Simulation summary

N11Si6Sm3 (No. 100), (110) facet
functional: r²SCAN
surface formation energy: 2.41 J/m^2

LaPtSi2 (Cmcm), (111) surface
functional: r²SCAN
surface formation energy: 1.31 J/m^2

β-BiFeO3 (No. 62), (010) facet
functional: r2SCAN+U
surface formation energy: 0.90 J/m^2

Ba2PtCu intermetallic (No. 38), (001) facet
functional: r2SCAN+rVV10
surface formation energy: 0.38 J/m^2

Al2CTe (No. 122), (101) facet
functional: r²SCAN
remark: may be polar
surface formation energy: 1.18 J/m^2

IrPSe (P213), (110) surface
functional: r²SCAN
surface formation energy: 1.80 J/m^2

hafnium zirconium oxide Hf3Zr6O (No. 36), (001) facet
functional: r²SCAN
surface formation energy: 1.90 J/m^2

magnesium zinc tin arsenide MgZnSn2As4 (No. 82), (116) facet
functional: r2SCAN+rVV10
surface formation energy: 0.85 J/m^2

barium gallium arsenide BaGa2As2 (No. 14), (10-1) facet
functional: r²SCAN
surface formation energy: 0.50 J/m^2

yttrium boride YB12 (No. 225), (331) facet
functional: r²SCAN
surface formation energy: 2.80 J/m^2

NbV intermetallic (No. 221), (210) facet
functional: r²SCAN
surface formation energy: 2.38 J/m^2

palladium gallium telluride Pd8Ga2Te (No. 12), (001) facet
functional: r²SCAN
surface formation energy: 1.19 J/m^2